First-principles data

- Ge(110) capped by a monolayer of F, one on each topmost Ge, etch step Cl2(g) → Cl (on its neighbour Ge) + Cl (on the site's own Ge), with the surface's Ge-Ge (the named bond) parted (the first reaction of Cl2 near the Ge-Ge chain bond of (*Ge)(*GeF)GeF2; once the site has reacted with 1 F2), 1.36 nm² cell: r²SCAN+rVV10 (remark: this method missed its lab check on barriers; another bond may react more easily) activation energy from the adsorbed state 0.37 eV, ΔE$_{TS}$ (relative to the separated reactants) 0.02 eV, reverse activation barrier, E$_{a}$,rev 2.54 eV, overall barrier height, max(E$_{j}$ − E$_{i}$) for state j after state i 0.37 eV
- otherwise H-passivated 4H-SiC (11-20) surface, reaction SiH2(g) + CH3* → CH2(SiH3)* (insertion in a surface bond) at a surface Si atom, a neighbouring C bears H, 1.07 nm² cell: rev-vdW-DF2//r²SCAN+rVV10 (remark: not checked against measurements) activation energy from the adsorbed state 0.67 eV, ΔE$_{TS}$ (vs. separated reactants) 0.24 eV, activation energy of the backward reaction 2.75 eV
- amorphous SiO2 with 4.1 OH per nm², reaction O-H* + O-SnMe(NMe2)2* → (O)2SnMe(NMe2)* + HNMe2 (later ligand exchange; following O-H* + SnMe(NMe2)3 → O-SnMe(NMe2)2* + HNMe2; the grafted Sn is bonded to one O of the surface), 1.45 nm² cell: r²SCAN+rVV10 (remark: this method missed its lab check on barriers; a higher saddle may lie on the way; one patch of a glass that a learned potential made) energy barrier 0.43 eV, activation barrier for the reverse reaction, starting from the adsorbed products 0.91 eV, overall activation energy (maximum energy increase from any state to any later state, including desorption) 1.08 eV
- ZnF$_{2}$(110) slab, ligand transfer F* + AlCl3 → Cl* + AlFCl2, which hands Cl to a top Zn atom (originally bonded to 5 F), 1.65 nm² cell: RPBE//r²SCAN+rVV10 (remark: r2SCAN+rVV10 missed its lab check on barriers; no saddle was found) activation energy from the adsorbed state 0.76 eV